Computed values

| formula | symmetry | theory | result |
|---|---|---|---|
| C2H5IN6PbS | P21/c, no. 14 | r2SCAN+rVV10 | zz component of the Pb electric-field-gradient tensor in its principal axis system -12.9 ×10²¹ V/m²; ηQ(Pb) 0.92; zz component of the S electric-field-gradient tensor in its principal axis system 20.9 ×10²¹ V/m²; ηQ(S) 0.50; size of the S NMR quadrupolar coupling CQ 35.0 MHz; highest-frequency S NQR line 18.2 MHz |
| La3P2 | P-3m1, no. 164 | r2SCAN+rVV10 | zz component of the P electric-field-gradient tensor in its principal axis system 0.84 ×10²¹ V/m²; ηQ(P) 0.00 |
| Ba2Eu2BiSbO | I4mm, no. 107 | r2SCAN+rVV10 | zz component of the Eu electric-field-gradient tensor in its principal axis system -18.7 ×10²¹ V/m²; ηQ(Eu) 0.08; size of the Eu NMR quadrupolar coupling CQ 409 MHz; highest-frequency Eu NQR line 123 MHz; zz component of the Bi electric-field-gradient tensor in its principal axis system -0.48 ×10²¹ V/m²; ηQ(Bi) 0.00 |
| CaSnS3 | P21/c, no. 14 | r2SCAN+rVV10 | zz component of the Ca electric-field-gradient tensor in its principal axis system -1.96 ×10²¹ V/m²; ηQ(Ca) 0.89; size of the Ca NMR quadrupolar coupling CQ 1.94 MHz; highest-frequency Ca NQR line 0.380 MHz; zz component of the Sn electric-field-gradient tensor in its principal axis system -8.55 ×10²¹ V/m²; ηQ(Sn) 0.88 |
| hexagonal caesium nickel fluoride | P63/mmc, no. 194 | r2SCAN+U | zz component of the Cs electric-field-gradient tensor in its principal axis system 4.60 ×10²¹ V/m²; ηQ(Cs) 0.00; size of the Cs NMR quadrupolar coupling CQ 0.381 MHz; highest-frequency Cs NQR line 0.082 MHz; zz component of the Ni electric-field-gradient tensor in its principal axis system -0.33 ×10²¹ V/m²; ηQ(Ni) 0.00 |
| Sr2Cu12Zn5 | R-3m | DFT-r2SCAN | zz component of the Sr electric-field-gradient tensor in its principal axis system 3.80 ×10²¹ V/m²; ηQ(Sr) 0.00; size of the Sr NMR quadrupolar coupling CQ 28.0 MHz; highest-frequency Sr NQR line 4.67 MHz |
| YFeO4 | I41/amd, no. 141 | r2SCAN+U | zz component of the Y electric-field-gradient tensor in its principal axis system -3.07 ×10²¹ V/m²; ηQ(Y) 0.00; zz component of the Fe electric-field-gradient tensor in its principal axis system -1.85 ×10²¹ V/m²; ηQ(Fe) 0.00; zz component of the O electric-field-gradient tensor in its principal axis system 9.12 ×10²¹ V/m²; ηQ(O) 0.37 |
| VFePd4 | P4/mmm | DFT-r2SCAN | zz component of the V electric-field-gradient tensor in its principal axis system 2.98 ×10²¹ V/m²; ηQ(V) 0.34; size of the V NMR quadrupolar coupling CQ 3.74 MHz; highest-frequency V NQR line 0.793 MHz; zz component of the Fe electric-field-gradient tensor in its principal axis system 2.80 ×10²¹ V/m²; ηQ(Fe) 0.25 |
| Zr3GeC | Cmcm, no. 63 | DFT-r2SCAN | zz component of the Ge electric-field-gradient tensor in its principal axis system -2.71 ×10²¹ V/m²; ηQ(Ge) 0.31; size of the Ge NMR quadrupolar coupling CQ 12.9 MHz; highest-frequency Ge NQR line 2.13 MHz; zz component of the C electric-field-gradient tensor in its principal axis system -0.33 ×10²¹ V/m²; ηQ(C) 0.45 |
| Sr2ScPd3As4 | P-4m2, no. 115 | DFT-r2SCAN | zz component of the Sr electric-field-gradient tensor in its principal axis system 1.13 ×10²¹ V/m²; ηQ(Sr) 0.01; size of the Sr NMR quadrupolar coupling CQ 8.35 MHz; highest-frequency Sr NQR line 1.39 MHz; zz component of the Sc electric-field-gradient tensor in its principal axis system 1.44 ×10²¹ V/m²; ηQ(Sc) 0.00 |
| NiTeO4 | Imma, no. 74 | r2SCAN+U+rVV10 | zz component of the Ni electric-field-gradient tensor in its principal axis system 8.64 ×10²¹ V/m²; ηQ(Ni) 0.15; size of the Ni NMR quadrupolar coupling CQ 33.8 MHz; highest-frequency Ni NQR line 17.0 MHz; zz component of the Te electric-field-gradient tensor in its principal axis system -18.1 ×10²¹ V/m²; ηQ(Te) 0.72 |
| La6SbAs2Se3 | C2/m, no. 12 | r2SCAN+rVV10 | zz component of the Sb electric-field-gradient tensor in its principal axis system 1.56 ×10²¹ V/m²; ηQ(Sb) 0.24; size of the Sb NMR quadrupolar coupling CQ 20.5 MHz; highest-frequency Sb NQR line 6.08 MHz; zz component of the As electric-field-gradient tensor in its principal axis system 1.14 ×10²¹ V/m²; ηQ(As) 0.12 |